First-principles data

Crystal	Case	Functional	Remark	Result
surface reaction AlH₂Cl_ads → AlHCl_ads + H_ads on RuAl(110), Al/Ru termination	-	optB88-vdW//rev-vdW-DF2	the same calculation in rev-vdW-DF2 missed its lab check	Ea from the adsorbed reactant 0.03 eV; apparent activation energy relative to the gas-phase reactant -3.63 eV
SiH₃CH₃* → SiH₂CH₃* + H* on F-precovered, Si-terminated tetragonal MoSi₂(112) (16.9 F/nm²)	supercell area of 1.24 nm²	rev-vdW-DF2	this method missed its lab check on clean surfaces' barriers; the surface itself rearranges; the layer has a lower arrangement that the search missed; the layer rearranges into a higher form than its reference, and a lower one may exist; may include a further rebuilding of the surface; only an estimate, as no saddle converged	Ea from the adsorbed reactant 1.50 eV
the reaction Ru(C2H5)Cp(CO)2* → Ru(C2H4)Cp(CO)2* + H* on Ru(0001) precovered with 7.5 CO per nm²	1.59 nm² cell	RPBE//rev-vdW-DF2	the reactant is unbound in this method, so this means little	Ea from the adsorbed reactant 1.31 eV
CH₃NC* → CH₂NC* + H* on the Si/Ti-terminated C54-TiSi₂(131) surface (lattice parameters a < b < c)	-	r2SCAN+rVV10//rev-vdW-DF2	the same calculation in rev-vdW-DF2 missed its lab check	Ea from the adsorbed reactant 0.87 eV
reaction Al(iPr-amd)(C2H5)2* → Al(iPr-amd)(C2H5)* + C2H5* on Al-terminated Ni2Al3(10-11)	iPr-amd: N,N'-diisopropylacetamidinate	optB88-vdW//rev-vdW-DF2	the same calculation in rev-vdW-DF2 missed its lab check	Ea from the adsorbed reactant 1.02 eV; apparent activation energy relative to the gas-phase reactant -0.91 eV
reaction Si2H6* → 2 SiH3* on Ru/Si-terminated CsCl-type RuSi(110) precovered with 7.2 Cl per nm²	supercell area of 0.97 nm²	optB88-vdW//rev-vdW-DF2	the same calculation in rev-vdW-DF2 missed its lab check on clean surfaces' barriers; the surface itself rearranges; the layer rearranges into a higher form than its reference, and a lower one may exist	Ea from the adsorbed reactant 0.70 eV; reverse activation energy relative to the separately adsorbed products 0.77 eV; transition-state destabilization relative to the clean surface, both energies referenced to the gas (positive = less stable) 0.70 eV
dissociation of SiOC(CH₃)(CHC(CH₃)(O))* into acac* and Si* on Ir(100)	acac: acetylacetonate	rev-vdW-DF2	this method missed its lab check; the barrier may be too low, as DFT didn't follow the whole path	Ea from the adsorbed reactant 0.50 eV
reaction Ni(CH₂CHCH₂)₂* → Ni(CH₂CHCH₂)* + CH₂CHCH₂* on Al/Ni-terminated NiAl(110) precovered with 5.3 C₂H₅ per nm²	supercell area of 0.94 nm²	RPBE//rev-vdW-DF2	the layer has a lower arrangement that the search missed; the layer rearranges into a higher form than its reference, and a lower one may exist; the reactant is unbound in this method, so this means little	Ea from the adsorbed reactant 3.27 eV
the reaction MoH2Cp2* → MoH2(Cp)* + (Cp)* on Mo(321)	-	rev-vdW-DF2	this method missed its lab check; an adsorbate's ring lies on the surface, and has nearly left its metal; the saddle has no imaginary mode on a rigid slab; it probably has a faster way to split	Ea from the adsorbed reactant 0.01 eV
PtF₃* → PtF₂* + F* on Pt(111)	-	r2SCAN+rVV10//rev-vdW-DF2	the same calculation in rev-vdW-DF2 missed its lab check	Ea from the adsorbed reactant 0.87 eV
surface reaction CCH₂NH₂_ads → CCHNH₂_ads + H_ads on CoSi₂(110), Co/Si termination	-	optB88-vdW//rev-vdW-DF2	the same calculation in rev-vdW-DF2 missed its lab check	Ea from the adsorbed reactant 0.97 eV
the reaction CHNH* → CH* + NH* on Al/Cu-terminated η2-CuAl(001) (axes b < c < a)	-	rev-vdW-DF2	this method missed its lab check	Ea from the adsorbed reactant 1.59 eV